HSE06 predicts that Mg4ZnO5 [I4/mmm] has a computed minimum vertical gap between the valence and conduction bands of 5.49 eV, a density of 4.29 g/cm3 and a ΔE vs. competing phases of 26 meV/atom.

DD-r2SCANH predicts that Si6C6H7 [Cc] has a computed band gap of 4.55 eV.

r2SCAN gives a (102) slab of PbY$_{2}$O$_{2}$ [No. 139] an E$_{vac}$ − E$_{F}$ of 3.12 eV.

HSEsol predicts that Ba$_{16}$InAl$_{7}$TaSb$_{7}$S$_{40}$ [No. 8] has a cell volume per atom of 26.6 Å^3/atom.

r2SCAN gives B$_{23}$C$_{18}$N$_{23}$ [No. 8] a total magnetic moment per atom of 0.00 Bohr magnetons per atom.

HSE06 predicts that Li$_{2}$Ag$_{8}$Be$_{5}$Ge$_{4}$SiS$_{20}$ [No. 5] has an enthalpy of formation of -0.66 eV per atom.

r2SCAN predicts that aluminum arsenate (AlAsO$_{4}$) [No. 13] has a bulk modulus K of 247 GPa. In experiments on AlAsO4 (trigonal, P3121), the bulk modulus is 36 GPa.

r2SCAN predicts that CaNi$_{3}$Zn$_{8}$ [No. 141] has a bulk modulus K of 100 GPa.

HSEsol gives NaCu15Ga16Te32 [P-4] an enthalpy of formation of -0.41 eV per atom.

r2SCAN gives TiRu$_{4}$AlSi$_{2}$ [No. 123] a root mean square Fermi velocity of 5.72 10⁵ m/s, an intraband plasma frequency for a-axis polarisation of 4.45 eV, a plasma frequency for light polarized along b of 4.45 eV and a c-axis plasma energy ħω_p of 3.30 eV.

r2SCAN+rVV10 predicts that CuSc$_{2}$AsS$_{2}$ [No. 160] has a cell volume per atom of 18.8 Å^3/atom.

r2SCAN predicts that ordered W$_{1.5}$Mo$_{0.5}$N$_{3}$ [No. 4] has a cell volume per atom of 10.5 Å^3/atom.

r2SCAN+rVV10 predicts that TiTa2Si6 [P6222] has an enthalpy of formation of -0.53 eV per atom.

r2SCAN predicts that Sc$_{6}$Rh$_{16}$Si$_{7}$ [No. 225] has a density of 8.25 g/cm3, a ΔE vs. competing phases of 28 meV/atom, a cohesive energy of 5.98 eV per atom and a D(E$_{F}$) of 0.60 per eV per atom.

r2SCAN predicts that Ra$_{2}$RhH$_{6}$ [No. 225] has an enthalpy of formation of -0.57 eV per atom.

r2SCAN+rVV10 gives CsBiO$_{2}$ [No. 57] a cell volume per atom of 23.9 Å^3/atom.